DFT results

trigonal Ga3ScAl2N6 [P31m], +1% biaxial strain in the (0001) plane
functional: GW (G0W0 from PBE)
computed band-gap energy: 3.70 eV